DFT results

1. polar-oriented GaN with SiO2 overlayers, Ga atom (bonded to 3 N at 1.97 to 2.10 Å and 1 Ga at 2.67 Å; 1.8 Å from the defect's centre; 5.8 Å into the GaN from the interface at the Ga face (0001) of GaN) at an N vacancy (charge -1; 5.9 Å into the GaN from the interface at the N face (000-1) of GaN) in a stack: r2SCAN ΔSCF on HSE06 geometries (remark: atoms' shifts narrowly missed their lab check; one small model of the interface) Ga 2p core-level shift relative to the same atom in the defect-free structure -0.82 eV
2. HCOOH on an initially clean TiO2(101) surface, anatase polymorph, adsorbed without dissociation, 0.86/nm²: rev-vdW-DF2//r2SCAN+rVV10 adsorption energy, defined as E(adsorbate/surface) − E(surface) − E(free adsorbate) -1.09 eV
3. monoclinic As2Se3 (space group P21/c), interstitial F: r2SCAN+rVV10 with HSE06 band edges (remark: a lower state may be missing; such peaks were too low in GaN) luminescence peak if a centre of charge 0 captures an electron radiatively 1.09 eV
4. Sr-site-substituted SrZrO3 in the perovskite structure (6 Ba per 8 f.u.), stress-free crystal modeled by one SQS with P21/m symmetry, pseudocubic lattice constants a ≤ b ≤ c: PBEsol (remark: not checked against measurements) unit-cell dimension a 4.145 Å, unit-cell dimension b 4.149 Å, unit-cell edge length c 4.179 Å, V per formula unit 71.88 Å3, mean interoctahedral B–X–B bond angle 166.6 degrees, largest absolute difference between a cell angle and 90° 0.1 degrees
5. gas-phase reaction HfCl4 + C6H5OH → Hf(OC6H5)Cl3 + HCl, second reactant: a molecular model of a phenolic hydroxyl; surface modeled: an oxidised carbon mask, or a resist: transition-state theory with Eckart tunneling on PBE0-D3(BJ)//ωB97X-D3(BJ) (remark: not checked against measurements) log₁₀ of the rate coefficient in cm³ molecule⁻¹ s⁻¹ at 100 °C in the high-pressure limit -15.3, log₁₀ of the rate coefficient in cm³ molecule⁻¹ s⁻¹ at 200 °C in the high-pressure limit -15.1, log₁₀ of the rate coefficient in cm³ molecule⁻¹ s⁻¹ at 300 °C in the high-pressure limit -15.0, log₁₀ of the rate coefficient in cm³ molecule⁻¹ s⁻¹ at 400 °C in the high-pressure limit -14.9
6. dissociation of adsorbed Mo(cyclo[CCHCHCHCHCH])(C6H6) into Mo(C6H6)* and cyclo[CCHCHCHCHCH]* on Mo(110): harmonic transition-state theory on optB88-vdW//rev-vdW-DF2 (remark: the same calculation in rev-vdW-DF2 missed its lab check on barriers; the barrier may be too low, as DFT didn't follow the whole path; the barrier may be far too high, as the path may not begin at the reactant's lowest pose) base-10 logarithm of the forward reaction rate constant in s⁻¹ at 200 °C 3.4, base-10 logarithm of the forward reaction rate constant in s⁻¹ at 300 °C 5.2, base-10 logarithm of the forward reaction rate constant in s⁻¹ at 400 °C 6.5, log10 of the reverse reaction rate per site in s⁻¹ at unit coverages and 300 °C 8.7
7. bare (0001)-oriented cobalt surface, Si atom (in Cl2Si; bonded to 2 Cl, and to 3 Co of the surface) of reacted SiHCl3 (split into Cl2Si (on Co), H (on Co) and Cl (on Co)), θ = 1.19 nm⁻²: PBEsol ΔSCF on r2SCAN+rVV10 geometries (remark: its lab check passed, but had no case like this; other products may be lower) Si 2p3/2 core-electron binding energy (CEBE) from E_F on a scale anchored to one measured line 100.44 eV
8. diamond cubic Si, Sn at a substitutional site (Sn_Si), lowest-energy structure taken separately for each charge: r2SCAN defect relaxation volume for q = 0 11.7 Å3, dE_f/dε for biaxial strain in the (001) plane, tension positive, q = 0 -90 meV/%, ∂E_form/∂ε for [110] uniaxial loading with free lateral relaxation, tensile strain positive, charge 0 -42 meV/%
9. Si–Si scission in SiH(SiH3)2-SiH3 (Si cluster model) by HO2⁻ in water without O–O scission, extra explicit waters: 3, etchant: 1 M, mechanism: associative: LC-ωPBE-D3(BJ)/SMD//B3LYP-D4 (remark: this method missed its lab check) Gibbs free energy of the reactant complex relative to the separated reactants at 25 °C 28.4 kJ mol⁻¹, Gibbs free energy of the first transition state (Si-O bond formation) relative to the separated reactants at 25 °C 41.6 kJ mol⁻¹, relative Gibbs energy of the intermediate adduct (25 °C, separated reactants taken as zero) 34.1 kJ mol⁻¹, ΔG‡ measured from the separated reactants at 25 °C (TS2: Si–Si scission and H transfer) 101.5 kJ mol⁻¹, Gibbs energy ΔG of the post-reactive complex relative to the reactants at infinite separation (25 °C) -22.5 kJ mol⁻¹
10. Lu-doped polar orthorhombic ZrO2 (Pca2₁) with Lu on 18.8% of cation sites and charge-compensating vacancies on 4.69% of O sites, zero external stress, one Zr26Lu6O61 SQS supercell, one domain, index 1 for the long axis and 3 for the polar axis, pointing along P relative to fluorite: PBEsol (remark: not checked against measurements; the polar phase is strongly distorted) piezoelectric stress constant e31 0.83 C/m2, piezoelectric stress constant e32 -0.67 C/m2, piezoelectric stress constant e15 0.22 C/m2, piezoelectric stress constant e24 0.63 C/m2
11. rearranged form of amorphous SiO2 with F, recoil ejection of F from the surface, 1.45 nm² slab at 0 K, outermost F launched along the outward normal, 1 bond to substrate Si: r2SCAN molecular dynamics (remark: not checked against measurements; a learned potential made the glass) critical recoil energy 8.57 eV, threshold recoil energy normalized to the frozen-atom removal energy 1.21
12. reaction Ru(PhEt)(chd)* + O* → Ru(cyclo[CH2CHCHCHCHCH])(PhEt)* + OH* on Ru(0001) precovered with 7.5 O per nm², 1.59 nm² cell, PhEt: ethylbenzene, chd: 1,3-cyclohexadiene: optB88-vdW//rev-vdW-DF2 (remark: the same calculation in rev-vdW-DF2 missed its lab check on clean surfaces' barriers; the clean surface's cell may differ in width) ΔE_a,app (covered − clean), with gas-phase reference states -0.10 eV
13. hexagonal La2O3 (space group P-3m1), Sb atom occupying a La lattice site (Sb_La), lowest-energy structure taken separately for each charge: r2SCAN (remark: not checked against measurements) defect relaxation volume for q = 0 -1.1 Å3, dE_f/dε for biaxial strain in the (001) plane, tension positive, q = 0 40 meV/%, ∂E_form/∂ε for [100] uniaxial loading with free lateral relaxation, tensile strain positive, charge 0 8 meV/%
14. amorphous InGaZnO4 (cooled at 3 K/ps), O atom (bonded to 1 Ga and 3 Zn; to 1 In, 1 Ga and 2 Zn without the defect; 2.59 Å from the defect) at interstitial H (charge -1; as H on metal; nearest metals In at 1.8 Å, Zn at 1.9 Å, Zn at 2.1 Å, Zn at 2.3 Å and In at 3.2 Å): r2SCAN (remark: not checked against measurements; a learned potential made the glass; usually not the lowest form at this charge; includes a lasting rearrangement of the glass; without the cell's charged background, about 0.2 eV higher per unit of positive charge; with the core hole its sign may differ) ΔE_B(O 1s, initial state) with respect to the pristine-film O average 0.11 eV, O 1s binding energy shift in the initial-state approximation, relative to the same atom without the defect -0.13 eV
15. gas-phase dissociation tBuNH2 → (CH3)2CNH2 + CH3, parent molecule: tert-butylamine: ωB97M-V//ωB97X-D3(BJ) (remark: not checked against measurements) dissociation energy at 0 K 3.44 eV
16. zinc-blende Si0.5Ge0.5 (space group F-43m), Ge vacancy defect (Vac_Ge), ordered compound, not a random alloy, M_tot(q = -2) = 2 μB, M_tot(q = -3) = 1 μB: r2SCAN (remark: the same atoms are lower as another defect; the spin is unsure; it has rearranged away from the named sites; this method missed its lab check) (2-/3-) triple acceptor level above the valence band 0.25 eV, (2-/3-) triple acceptor level below the conduction band 0.53 eV
17. aqueous cleavage of the Si-O bond of SiH(SiH3)2-OH (a cluster model of silicon) by HF with H3O⁺, 3 additional explicit water molecules, 1 M preassociated etchant, associative pathway: LC-ωPBE-D3(BJ)/SMD//B3LYP-D4 (remark: this method missed its lab check; the change with temperature is unreliable) log10 of the per-bond transition state theory rate in s⁻¹ at 80 °C with 1 M preformed etchant complex 5.0
18. a-In–Ga–Zn–O with cation ratio In:Ga:Zn = 2:1:1, H atom (neighbours In at 1.79 Å (which has 5 O), Zn at 1.95 Å (4 O); nearest O at 2.47 and 2.50 Å) at interstitial H (charge -1; as H on metal; nearest metals In at 1.8 Å, Zn at 2.0 Å, In at 2.8 Å, In at 2.9 Å and Ga at 2.9 Å): HSE06 on r2SCAN geometries (remark: such values missed their lab check, which had only other elements; a learned potential made the glass; usually not the lowest form at this charge) electric quadrupole coupling constant C_Q of the ²H nucleus 0.066 MHz, quadrupole asymmetry parameter η 0.12
19. HfF4 on the clean Ta-terminated (0001) surface of θ-TaN, adsorbed without dissociation, 1.12/nm²: r2SCAN+rVV10 (remark: this method missed its lab check; the surface is metastable, as it has a lower form; at best metastable, as a reacted form is lower in r2SCAN+rVV10) adsorption energy, defined as E(adsorbate/surface) − E(surface) − E(free adsorbate) -2.23 eV
20. Si-alloyed polar Pca2₁ HfO2 with Si on 6.25% of cation sites, (001) film with ε_xx = ε_yy = 0% in the film plane, one Hf30Si2O64 SQS supercell, homogeneous reversal via space group Pbcm, O atoms traversing the cation planes: LDA (remark: not checked against measurements) switching barrier E_b 186.7 meV per formula unit, energy difference between the reversed and initial states at fixed dopant positions 0.4 meV per formula unit, P_s along c (ΔP/2) 79.4 μC cm⁻²
21. organosilicate glass (SiCOH) with CH3/Si = 1 (Si22C22O33H66 model), one Ar atom, site of lowest insertion energy in one supercell, nearest atom of the unperturbed glass 2.24 Å from its center, tightest contact Ar–H 2.85 Å: r2SCAN on r2SCAN+rVV10 geometries (remark: not checked against measurements; the glass is a bond-switching model) E_sol (vs. free gas, < 0 if bound) -0.03 eV
22. loss of one F atom from adsorbed CFCO to the Cu(111) surface, leaving CCO* and F*: optB88-vdW//rev-vdW-DF2 (remark: not checked against measurements) reaction energy E_rxn, non-interacting separate adsorbates -1.60 eV
23. the product complex of the gas-phase reaction WF6 + Si(OH)(CH3)(OSiH3)2 → W(OSi(CH3)(OSiH3)2)F5 + HF, singlet; second reactant: a molecular model of a silanol beside a methyl; surface modeled: a low-k organosilicate: ωB97X-D3(BJ) W-F internuclear distance for the bond broken in going from reactants to products 3.83 Å, Mayer bond order of the W–F bond broken in the reaction 0.02, H-O internuclear distance for the bond broken in going from reactants to products 2.83 Å, Mayer bond order of the H–O bond broken in the reaction 0.00, d(W–O) for the bond formed by the reaction 1.80 Å, MBO of the W–O bond that forms in the reaction 1.37
24. wurtzite GaN, Si atom occupying a Ga lattice site (Si_Ga): HSE06 + a hydrogenic model with r2SCAN's band mass (remark: the host's gap may be too narrow; this method missed its lab check) (+/0) donor level above the valence band 3.19 eV, (+/0) donor level below the conduction band 0.03 eV; vs measured: GaN (P63mc): defect level below the conduction band 0.02 eV (for Si, donor, activation energy, Hall effect)